Calculated properties

amorphous Ru36Ta54C10, melt-quenched / DFT (PBEsol) (remark: a learned potential made the glass) / typical distance from C to the nearest C: 3.32 Å / typical distance from C to the nearest Ru: 2.18 Å / typical distance from C to the nearest Ta: 2.12 Å / typical distance from Ru to the nearest Ru: 2.67 Å / typical distance from Ru to the nearest Ta: 2.54 Å / typical distance from Ta to the nearest Ta: 2.83 Å
amorphous phase of Mo36Si54C10, melt-quenched / DFT (PBEsol) (remark: some light atoms bonded to each other; a learned potential made the glass) / typical distance from C to the nearest C: 3.12 Å / typical distance from C to the nearest Mo: 2.07 Å / typical distance from C to the nearest Si: 1.98 Å / typical distance from Mo to the nearest Mo: 2.89 Å / typical distance from Mo to the nearest Si: 2.47 Å / typical distance from Si to the nearest Si: 2.45 Å
amorphous Ta36Si54C10, melt-quenched / DFT (PBEsol) (remark: some light atoms bonded to each other; a learned potential made the glass) / typical distance from C to the nearest C: 3.06 Å / typical distance from C to the nearest Ta: 2.12 Å / typical distance from C to the nearest Si: 2.24 Å / typical distance from Ta to the nearest Ta: 2.94 Å / typical distance from Ta to the nearest Si: 2.58 Å / typical distance from Si to the nearest Si: 2.43 Å